{"compound": "Na2FeBr4", "space_group": "Cmmm", "method": "HSE", "max. Γ phonon freq. (computed cell) [cm^-1]": 206.6, "max. atomic spin moment m_s [μB]": 3.712}
{"compound": "ordered PbSi1.5Ge1.5", "space_group": "Cm, no. 8", "method": "r²SCAN", "max. Γ phonon freq. (computed cell) [cm^-1]": 394.1, "mixing energy relative to PbSi3 and PbGe3 in the C2/m structure [meV/atom]": 12.86}
{"compound": "H3SI", "space_group": "R3m", "method": "HSE06+D3", "max. Γ phonon freq. (computed cell) [cm^-1]": 2307}
{"compound": "stannite-type Cu2FeGeSe4", "method": "PET-OMat-S (machine-learned potential)", "max. Γ phonon freq. (computed cell) [cm^-1]": 244.5}
{"compound": "LaScO3", "space_group": "P-6m2", "method": "GGA-PBEsol", "max. Γ phonon freq. (computed cell) [cm^-1]": 648.0}
{"compound": "LaYV2O8", "space_group": "I-4m2, no. 119", "method": "r²SCAN", "max. Γ phonon freq. (computed cell) [cm^-1]": 907.1, "mixing energy relative to LaVO4 and YVO4 in the I41/amd structure [meV/atom]": 17.71}
{"compound": "Cs2RbAgF4", "space_group": "Immm, no. 71", "method": "GGA-PBEsol", "max. Γ phonon freq. (computed cell) [cm^-1]": 308.6}
{"compound": "Nb2O2IBr3", "space_group": "P1, no. 1", "method": "r²SCAN+D3(BJ)", "max. Γ phonon freq. (computed cell) [cm^-1]": 501.8, "mixing energy relative to NbOBr2 and NbOI2 in the C2 structure [meV/atom]": 2.390}
{"compound": "KMgBi", "space_group": "P4/nmm, no. 129", "method": "r²SCAN", "max. Γ phonon freq. (computed cell) [cm^-1]": 253.3}
{"compound": "Rb3Au2I", "space_group": "Immm, no. 71", "method": "r²SCAN", "max. Γ phonon freq. (computed cell) [cm^-1]": 99.05}
{"compound": "RbKLaYO4", "space_group": "P2/m", "method": "HSE", "max. Γ phonon freq. (computed cell) [cm^-1]": 490.2, "mixing energy relative to K2LaYO4 and Rb2LaYO4 in the P2/m structure [meV/atom]": 0.232}
{"compound": "chalcopyrite BeGeAs2", "method": "HSE", "max. Γ phonon freq. (computed cell) [cm^-1]": 553.9}